Simulation summary

r2SCAN meta-GGA predicts that Fe_i in HfN5Sc4 in Immm has a binding energy of one added Fe atom of -7.05 eV, a volume that one added Fe atom takes up of 15.7 Å³ and a change of the cell's net moment with one Fe atom added of 1.07 μB.

r2SCAN meta-GGA predicts that interstitial Fe in NiSi64 in R-3m has a binding energy of one added Fe atom of -1.31 eV, a volume that one added Fe atom takes up of -0.8 Å³ and a change of the cell's net moment with one Fe atom added of 2 μB.

r2SCAN meta-GGA predicts that Fe_i in In2O9Sc4 in P-3c1 has a binding energy of one added Fe atom of -4.48 eV, a volume that one added Fe atom takes up of 8.5 Å³ and a change of the cell's net moment with one Fe atom added of 2 μB.

r2SCAN+rVV10 gives Fe_i in ordered InAs0.75P0.25 in Pmm2 (remark: may include the filling of a band) a binding energy of one added Fe atom of -2.68 eV.

GGA-PBEsol gives Fe_i in Hf5N2Zr2 in C2/m a binding energy of one added Fe atom of -0.80 eV, a volume that one added Fe atom takes up of 15.2 Å³ and a change of the cell's net moment with one Fe atom added of 0.00 μB.

r2SCAN meta-GGA gives Fe_i in Al3C8V12 in P6_3/mcm (remark: with the framework broken) a binding energy of one added Fe atom of -3.20 eV.

r2SCAN meta-GGA predicts that Fe_i in C2HfTa2 in Immm has a binding energy of one added Fe atom of -3.34 eV, a volume that one added Fe atom takes up of 11.8 Å³ and a change of the cell's net moment with one Fe atom added of 2.09 μB.

r2SCAN meta-GGA predicts that Fe_i in B2Fe5Ge in I4/mcm has a binding energy of one added Fe atom of -2.17 eV, a volume that one added Fe atom takes up of 15.0 Å³ and a change of the cell's net moment with one Fe atom added of 1.93 μB.

r2SCAN meta-GGA predicts that Fe_i in Gd2O4Sr in Pnma has a binding energy of one added Fe atom of -4.39 eV, a volume that one added Fe atom takes up of 22.5 Å³ and a change of the cell's net moment with one Fe atom added of 2 μB.

r2SCAN meta-GGA predicts that Fe_i in Lu2Mo3O12 in Pbcn has a binding energy of one added Fe atom of -2.24 eV, a volume that one added Fe atom takes up of -1.4 Å³ and a change of the cell's net moment with one Fe atom added of 4 μB.

r2SCAN+rVV10 predicts that Fe_i in CsS4SiSm in P2_12_12_1 (remark: 4f moments left out) has a binding energy of one added Fe atom of -2.54 eV, a volume that one added Fe atom takes up of 14.2 Å³ and a change of the cell's net moment with one Fe atom added of 2 μB.

r2SCAN+rVV10 gives Fe_i in ordered In0.875Al0.125P in F-43m a binding energy of one added Fe atom of -2.54 eV, a volume that one added Fe atom takes up of 8.1 Å³ and a change of the cell's net moment with one Fe atom added of 2 μB.

r2SCAN meta-GGA gives Fe_i in BBiHf2 in P6_3/mmc a binding energy of one added Fe atom of -2.65 eV, a volume that one added Fe atom takes up of 16.9 Å³ and a change of the cell's net moment with one Fe atom added of 2.15 μB.

r2SCAN meta-GGA gives Fe_i in pyrite-type N2Pt a binding energy of one added Fe atom of -9.06 eV, a volume that one added Fe atom takes up of 20.8 Å³ and a change of the cell's net moment with one Fe atom added of 2.01 μB.

r2SCAN meta-GGA predicts that interstitial Fe in Hf7As4 in C2/m has a binding energy of one added Fe atom of -1.00 eV, a volume that one added Fe atom takes up of 9.9 Å³ and a change of the cell's net moment with one Fe atom added of -3.3 μB.

r2SCAN meta-GGA predicts that interstitial Fe in CdO in Fm-3m (remark: with the framework broken) has a binding energy of one added Fe atom of -2.75 eV.

r2SCAN meta-GGA predicts that Fe_i in Hf3N4Sc in Pm-3m (remark: sensitive to the k-mesh) has a binding energy of one added Fe atom of -7.07 eV.

r2SCAN+rVV10 gives Fe_i in ordered MgTe0.5Se0.5 in R3m a binding energy of one added Fe atom of -3.04 eV, a volume that one added Fe atom takes up of 3.9 Å³ and a change of the cell's net moment with one Fe atom added of 2 μB.

r2SCAN meta-GGA gives interstitial Fe in Ta5Al3C in P63/mcm (remark: with one C atom pushed out of its site, with the framework broken) a binding energy of one added Fe atom of -3.14 eV.

r2SCAN meta-GGA gives interstitial Fe in Sc3MoN4 in P2/c (remark: may include the filling of a band, with the framework broken) a binding energy of one added Fe atom of -4.83 eV.

r2SCAN+rVV10 gives Fe_i in Mg2Te3Zn in Cc a binding energy of one added Fe atom of -3.07 eV, a volume that one added Fe atom takes up of 9.4 Å³ and a change of the cell's net moment with one Fe atom added of 2 μB.

r2SCAN meta-GGA predicts that Fe_i in Ga41Mo8 in R-3 has a binding energy of one added Fe atom of 0.01 eV, a volume that one added Fe atom takes up of 11.7 Å³ and a change of the cell's net moment with one Fe atom added of 0.91 μB.

r2SCAN meta-GGA gives Fe_i in HfNTa in P4/nmm (remark: with the framework broken) a binding energy of one added Fe atom of -5.30 eV.

r2SCAN meta-GGA gives interstitial Fe in TaW in Fd-3m (remark: sensitive to the k-mesh) a binding energy of one added Fe atom of -5.40 eV.

r2SCAN+rVV10 predicts that Fe_i in Hg2MgSe3 in Imm2 (remark: may include the filling of a band) has a binding energy of one added Fe atom of -1.96 eV.